First-principles data

With PBEsol, we obtain for Cd-doped layered hexagonal ZnO (8.33% of cation sites, layers held flat) (in-plane cell vectors of the wurtzite phase's (0001) plane scaled by 0% biaxial strain, one special quasi-random Zn44Cd4O48 cell) (remark: not checked against measurements) a lattice constant a of 3.259 Å and a lattice constant c of 4.953 Å.